In$_2$Ba$_2$O$_5$ in No. 15 by DFT-r2SCAN (remark: has imaginary modes; without LO-TO splitting) → highest zone-center phonon 656 cm⁻¹
Bi$_2$PrO$_4$I in No. 123 by DFT-r2SCAN (remark: without LO-TO splitting) → highest zone-center phonon 510 cm⁻¹
CaLu2S4 in Pnma by DFT-r2SCAN (remark: without LO-TO splitting) → highest zone-center phonon 331 cm⁻¹
ordered Mg$_{0.5}$Zn$_{0.5}$WN$_2$ in No. 164 by DFT-r2SCAN (remark: without LO-TO splitting) → highest zone-center phonon 787 cm⁻¹
Ca$_9$Ge$_3$N$_2$ in No. 164 by DFT-r2SCAN (remark: has imaginary modes; without LO-TO splitting) → highest zone-center phonon 467 cm⁻¹
K$_3$CeP$_2$O$_8$ in No. 11 by r2SCAN+U (remark: has imaginary modes; without LO-TO splitting) → highest zone-center phonon 1104 cm⁻¹
Ga$_2$Ni$_4$La$_3$ in No. 12 by DFT-r2SCAN (remark: without LO-TO splitting) → highest zone-center phonon 252 cm⁻¹
CuSr$_2$Te$_2$F$_2$ in No. 115 by DFT-r2SCAN (remark: without LO-TO splitting) → highest zone-center phonon 284 cm⁻¹
SnSr$_3$S$_4$ in No. 25 by r2SCAN+rVV10 (remark: without LO-TO splitting) → highest zone-center phonon 256 cm⁻¹
Rb2Th2S5 in Cmce by r2SCAN+rVV10 (remark: without LO-TO splitting) → highest zone-center phonon 332 cm⁻¹
V$_2$P$_4$S$_{13}$ in No. 2 by r2SCAN+rVV10 (remark: without LO-TO splitting) → highest zone-center phonon 647 cm⁻¹
InScS$_3$ in No. 11 by r2SCAN+rVV10 (remark: without LO-TO splitting) → highest zone-center phonon 385 cm⁻¹
ordered Sr$_{0.5}$Ca$_{0.5}$S in No. 129 by r2SCAN+rVV10 (remark: without LO-TO splitting) → highest zone-center phonon 291 cm⁻¹
Cu2MnGaSe4 in I-4 by DFT-r2SCAN (remark: without LO-TO splitting) → highest zone-center phonon 238 cm⁻¹
CoCaTeO$_6$ in No. 5 by r2SCAN+U (remark: without LO-TO splitting) → highest zone-center phonon 713 cm⁻¹
PdCu$_2$O$_4$ in No. 2 by DFT-r2SCAN (remark: without LO-TO splitting) → highest zone-center phonon 586 cm⁻¹
Ca2Mg5Si8O22F2 in C2/m by DFT-r2SCAN (remark: without LO-TO splitting) → highest zone-center phonon 1139 cm⁻¹
IrRh$_2$MgO$_6$ in No. 146 by DFT-r2SCAN (remark: without LO-TO splitting) → highest zone-center phonon 654 cm⁻¹
WMn$_2$Se$_4$ in No. 1 by DFT-r2SCAN (remark: without LO-TO splitting) → highest zone-center phonon 294 cm⁻¹
Ag2AlBSe4 in I-4 by DFT-r2SCAN (remark: without LO-TO splitting) → highest zone-center phonon 537 cm⁻¹
pyrochlore V$_2$Er$_2$O$_7$ by r2SCAN+U (remark: without LO-TO splitting) → highest zone-center phonon 759 cm⁻¹
Ta$_3$O$_8$ in No. 51 by DFT-r2SCAN (remark: has imaginary modes; without LO-TO splitting) → highest zone-center phonon 858 cm⁻¹
PtNa$_2$S$_2$ in No. 36 by DFT-r2SCAN (remark: without LO-TO splitting) → highest zone-center phonon 356 cm⁻¹
CrAsSe$_4$ in No. 12 by r2SCAN+rVV10 (remark: without LO-TO splitting) → highest zone-center phonon 283 cm⁻¹